DFT results

At the HSEsol level, the (010) surface plane of Pd2B in No. 58 (10.2 Å film) shows a calculated band gap of 0.00 eV.